Calculated properties

| formula | space group | case | functional | remark | result |
|---|---|---|---|---|---|
| ScHf$_{3}$ | P6$_{3}$/mmc, No. 194 | +1.6% uniaxial strain along [0001] | PET-OMAD-S (machine-learned potential) | - | E$_{strain}$ 2.116 meV atom⁻¹; uniaxial stress (+ tensile, − compressive) 1.950 GPa |
| In$_{5}$Ga$_{2}$PAs$_{6}$ | R3m, No. 160 | +1.5% biaxial strain in the (0001) plane, other dimensions held | SevenNet-0 (machine-learned potential) | - | E$_{strain}$ 4.219 meV atom⁻¹; mean biaxial stress (tension positive) 1.556 GPa |
| RuCoNiAl6 | P-3m1 | +2% biaxial strain in the (0001) plane, other dimensions held | DFT (PBEsol) | doubtful | E$_{strain}$ 10.04 meV atom⁻¹ |
| Hg$_{3}$SeTe$_{2}$ | P3m1, No. 156 | -3.6% uniaxial strain along [0001] | PET-OMAD-S (machine-learned potential) | - | E$_{strain}$ 6.165 meV atom⁻¹; uniaxial stress (+ tensile, − compressive) -1.692 GPa |
| HfSnPtSe$_{6}$ | P3m1, No. 156 | +2% uniaxial strain along [1-100], other dimensions held | SevenNet-0+D3(BJ) (machine-learned potential) | - | E$_{strain}$ 2.475 meV atom⁻¹; uniaxial stress (+ tensile, − compressive) 1.652 GPa |
| BaPbZr$_{2}$O$_{6}$ | Amm2, No. 38 | +2.4% biaxial strain in the (001) plane, other dimensions held | PET-OMat-S (machine-learned potential) | - | E$_{strain}$ 16.90 meV atom⁻¹; mean biaxial stress (tension positive) 7.082 GPa |
| NbW6 | C2/m | +2% biaxial strain in the (001) plane | PET-OMAD-S (machine-learned potential) | - | E$_{strain}$ 16.73 meV atom⁻¹; mean biaxial stress (tension positive) 8.346 GPa |
| Ge$_{2}$N$_{2}$O | Cmc2$_{1}$, No. 36 | +2% biaxial strain in the (001) plane | DFT (LDA) | - | E$_{strain}$ 6.149 meV atom⁻¹; mean biaxial stress (tension positive) 3.864 GPa |
| Heusler Ni$_{2}$CuSn | - | +2.4% uniaxial strain along [111], other dimensions held | PET-MAD-S 1.6 (machine-learned potential) | - | E$_{strain}$ 5.650 meV atom⁻¹; uniaxial stress (+ tensile, − compressive) 5.522 GPa |
| Mo2S2SeTe | P3m1 | +3% biaxial strain in the (0001) plane | PBE+D3(BJ) | - | E$_{strain}$ 23.16 meV atom⁻¹; mean biaxial stress (tension positive) 6.239 GPa |
| ordered Hf$_{0.25}$Zr$_{0.75}$O$_{2}$ | P$\bar{4}$m2, No. 115 | +2.4% uniaxial strain along [110] | DFT (r2SCAN) | - | E$_{strain}$ 8.439 meV atom⁻¹; uniaxial stress (+ tensile, − compressive) 10.33 GPa |
| TiNb3Ru8Al4 | R-3m | -1.2% biaxial strain in the (0001) plane | PET-OMat-S (machine-learned potential) | - | E$_{strain}$ 5.148 meV atom⁻¹; mean biaxial stress (tension positive) -4.738 GPa |
| ordered Mg$_{0.25}$Cd$_{0.5}$Hg$_{0.25}$Te | Cm, No. 8 | +1.2% uniaxial strain along [001] | MACE-MPA-0 (machine-learned potential) | - | E$_{strain}$ 0.586 meV atom⁻¹; uniaxial stress (+ tensile, − compressive) 0.436 GPa |
| LaYO3 | P3m1 | +3% biaxial strain in the (0001) plane, other dimensions held | DFT (PBEsol) | - | E$_{strain}$ 27.12 meV atom⁻¹; mean biaxial stress (tension positive) 9.508 GPa |
| ordered Hf$_{0.5}$Zr$_{0.5}$NbO$_{4}$ | Amm2, No. 38 | -1% biaxial strain in the (001) plane | DFT (PBEsol) | - | E$_{strain}$ 4.304 meV atom⁻¹; mean biaxial stress (tension positive) -6.223 GPa |
| FePtPdNi | Pmmm, No. 47 | -2.4% biaxial strain in the (001) plane | MACE-MPA-0 (machine-learned potential) | - | E$_{strain}$ 14.12 meV atom⁻¹; mean biaxial stress (tension positive) -7.490 GPa |
| indium monoselenide (InSe) | - | 2D slab, +3% biaxial strain in its plane | DFT (PBE) | - | E$_{strain}$ 11.77 meV atom⁻¹; mean in-plane 2D stress (positive = tensile) 1.658 N/m |
| Fe$_{2}$PdNi | P4/mmm, No. 123 | +3% biaxial strain in the (001) plane | EAM (force field) | - | E$_{strain}$ 5.443 meV atom⁻¹; mean biaxial stress (tension positive) 1.695 GPa |
| ScGaAl$_{2}$O$_{6}$ | R3, No. 146 | +0.5% uniaxial strain along [0001] | DFT (PBEsol) | - | E$_{strain}$ 0.161 meV atom⁻¹; uniaxial stress (+ tensile, − compressive) 1.390 GPa |
| moissanite-6H (silicon carbide) | - | -1.2% biaxial strain in the (11-20) plane | EDIP (force field) | - | E$_{strain}$ 4.637 meV atom⁻¹; mean biaxial stress (tension positive) -5.988 GPa |
| CsRbCl2 | P-3m1 | +3% biaxial strain in the (0001) plane | vdW-DF-cx | - | E$_{strain}$ 5.455 meV atom⁻¹; mean biaxial stress (tension positive) 0.739 GPa |
| beta-silicon nitride | - | -1.5% biaxial strain in the (10-10) plane | PET-OMAD-S (machine-learned potential) | - | E$_{strain}$ 6.657 meV atom⁻¹; mean biaxial stress (tension positive) -6.907 GPa |
| CuPt-ordered GaAlAs2 | R3m | -2.25% uniaxial strain along [0001] | DFT (LDA) | - | E$_{strain}$ 4.738 meV atom⁻¹; uniaxial stress (+ tensile, − compressive) -2.992 GPa |
| HfTi2VO8 | Pmmm | -1% uniaxial strain along [001] | CHGNet 0.3.0 (machine-learned potential) | - | E$_{strain}$ 1.157 meV atom⁻¹; uniaxial stress (+ tensile, − compressive) -3.409 GPa |
| ordered Sn$_{0.25}$Ge$_{0.25}$Si$_{0.5}$O$_{2}$ | Pmmm, No. 47 | +1.6% uniaxial strain along [010] | rigid-ion Morse (force field) | - | E$_{strain}$ 3.332 meV atom⁻¹; uniaxial stress (+ tensile, − compressive) 6.857 GPa |
| ordered Ta$_{0.25}$Nb$_{0.75}$P | C2, No. 5 | -1.5% biaxial strain in the (010) plane | DFT (PBEsol) | - | E$_{strain}$ 8.728 meV atom⁻¹; mean biaxial stress (tension positive) -6.108 GPa |
| gallium nitride (GaN) | - | +1.2% uniaxial strain along [1-100] | optB88-vdW | - | E$_{strain}$ 1.320 meV atom⁻¹; uniaxial stress (+ tensile, − compressive) 2.955 GPa |
| Pb$_{2}$HfSnO$_{6}$ | Pmm2, No. 25 | +3.6% biaxial strain in the (001) plane | CHGNet 0.3.0 (machine-learned potential) | - | E$_{strain}$ 20.62 meV atom⁻¹; mean biaxial stress (tension positive) 6.395 GPa |
| Sr4HgCdGe2 | R-3m | -2% biaxial strain in the (11-20) plane | DFT (PBEsol) | - | E$_{strain}$ 6.420 meV atom⁻¹; mean biaxial stress (tension positive) -1.801 GPa |
| zirconium pentatelluride (ZrTe$_{5}$) | - | 2D slab, +0.8% biaxial strain in its plane | DFT (PBEsol) | - | E$_{strain}$ 1.125 meV atom⁻¹; mean in-plane 2D stress (positive = tensile) 0.571 N/m |
| molybdenum sesquisulfide (Mo$_{2}$S$_{3}$) | P2$_{1}$/m, No. 11 | -1.2% biaxial strain in the (100) plane | PET-OMat-S (machine-learned potential) | - | E$_{strain}$ 2.690 meV atom⁻¹; mean biaxial stress (tension positive) -2.232 GPa |
| Co$_{5}$PdNi | Cm, No. 8 | +2% biaxial strain in the (001) plane, other dimensions held | DFT (PBE) | doubtful | E$_{strain}$ 12.03 meV atom⁻¹ |